Simulation summary

formula, system, functional, remark, Ga 2p core-level binding energy shift relative to the Ga average in the defect-free film [eV]
low-density a-InGaZnO4 model with ρ = 5.24 g·cm⁻³, "Ga atom (neighbours O at 1.92, 1.93, 2.03 and 2.15 Å; H at 1.59 Å; nearest metal Zn at 2.95 Å; 1.59 Å from the defect) at an O vacancy holding two H (charge 0; as two H on metals; the missing O was bonded to 2 Ga and 1 Zn; nearest metals Ga at 1.9 Å, Zn at 2.1 Å, Ga at 2.2 Å, In at 3.4 Å and Ga at 3.7 Å)", LAK ΔSCF on r²SCAN geometries, not checked against measurements; a learned potential made the glass, 0.35